DFT results

[GAM] ZrScGe (P4/nmm): electronic DOS in a window of about ±0.2 eV centered on the Fermi energy = 0.865 states/eV per atom
[DFT-HSE06] BiZnBaSb (I4/mmm), (100) surface, 9.1 Å slab: electronic DOS in a window of about ±0.2 eV centered on the Fermi energy = 0.177 states/eV per atom
[DFT-HSE06] Ba2SnBi2 (P4/mbm), (100) surface, 8.4 Å film (remark: doubtful): electronic DOS in a window of about ±0.2 eV centered on the Fermi energy = 0.526 states/eV per atom
[DFT-r2SCAN] Cu3Ni2Mg (R-3m), (0001) surface, 6.3 Å slab (remark: doubtful): electronic DOS in a window of about ±0.2 eV centered on the Fermi energy = 0.580 states/eV per atom
[DFT-HSE06] Mo2HfN3 (P6322), (10-10) surface, 4.3 Å slab: electronic DOS in a window of about ±0.2 eV centered on the Fermi energy = 0.407 states/eV per atom
[BEEF-vdW] NiPtFe2 (I4/mmm), (100) surface, 7.3 Å slab: electronic DOS in a window of about ±0.2 eV centered on the Fermi energy = 1.065 states/eV per atom, spin polarisation near the Fermi level = -66.02 %, max. atomic spin moment m_s = 3.044 μ_B
[DFT-r2SCAN] AgCu3 (P4/mmm), (110) surface, 9.5 Å film: electronic DOS in a window of about ±0.2 eV centered on the Fermi energy = 0.251 states/eV per atom
[DFT-HSE06] InAu2Mg3 (P4/mmm) (remark: doubtful): electronic DOS in a window of about ±0.2 eV centered on the Fermi energy = 0.285 states/eV per atom